Computed values

| Crystal | Space group | Method | Remark | Bulk modulus B_0 [GPa] |
|---|---|---|---|---|
| Ag2ZrF6 | P-31m | SevenNet-l3i5 (machine-learned potential) | doubtful: the cell is unstable against strain in DFT | 46 |